Simulation summary

According to DFT-HSE06, ordered Sc0.25In0.25Ga0.5N (P2/m, No. 10) (+1% uniaxial strain along [001]) has a calculated lowest direct band-gap energy E_dir of 2.052 eV.

At the EAM (force field) level, C16 Zr2Ni (I4/mcm) (+1.5% uniaxial strain along [110]) (remark: without LO-TO splitting) shows a highest phonon wavenumber at q = 0 (without LO–TO splitting) of 263 cm^-1.